hybrid DFT (HSE06) predicts that a (100)-oriented film of CaCd₂Cu₉ (about 8 Å thick, with Zn for the outermost Cd) has a theoretical E_gap of 0.00 eV.

DFT (r2SCAN) predicts that a sheet of HfZrSe2Te2 (Pm) (4 layers) (remark: doubtful) has an E_vac − E_CBM of 5.02 eV.

TM predicts that GaNZr₂ (No. 160) has an electronic DOS in a window of about ±0.2 eV centered on the Fermi energy of 0.402 states/eV per atom and a mean Fermi speed of 4.401 10⁵ m/s.

GFN1-xTB (tight binding) predicts that As₆B₈PSb (No. 8) has a theoretical largest spacing between adjacent energy levels near the Fermi level of 1.123 eV and a theoretical HOMO-LUMO energy gap ΔE_HL of 1.123 eV.

DFT (PBEsol) predicts that AuBi₂Mg₆(101̄0) surface (No. 189) (6.6 Å film) (remark: doubtful) has an electronic DOS in a window of about ±0.2 eV centered on the Fermi energy of 0.214 states/eV per atom.

hybrid DFT (HSE06) predicts that cubic Al₃Ti(111) surface (4.6 Å film) (remark: doubtful) has a theoretical E_gap of 0.34 eV. In experiments on bulk Al3Ti (phase not stated), the band gap is 0 eV (metallic, no gap).

GFN1-xTB (tight binding) predicts that a nanosheet of MoNb₂S₆ has an electronic DOS in a window of about ±0.4 eV centered on the Fermi energy of 0.853 states/eV per atom.

HSE06+D3(BJ) gives a nanosheet of Mo₃S₆Se₄W₂ (No. 8) (1 layer) a conduction-band effective mass of 0.39 m_0.

DFT (r2SCAN) gives Fe substituting for V (site 3 of 5) in V11Ru (C2/m) (1 in 22) (remark: doubtful: it includes the strain energy of another functional's geometry) a substitutional energy of -0.13 eV.

LAK gives Sb substituting for As (Sb_As) in As₂Cd (No. 98) (1 in 16) a theoretical largest spacing between adjacent energy levels near the Fermi level of 0.853 eV and a theoretical HOMO-LUMO energy gap ΔE_HL of 0.853 eV. Measurements on undoped As2Cd (I4122) find a band gap of 1.0 eV (approximate value, crystalline).

DFT (LDA) predicts that Fe₂MnNi(112̄0) surface (No. 156) (4.9 Å film) has a workfunction of 3.97 eV.

DFT (r2SCAN) gives Al₄Ir₂NiPt(110) surface (No. 99) (10.4 Å film) an electronic DOS in a window of about ±0.2 eV centered on the Fermi energy of 0.459 states/eV per atom.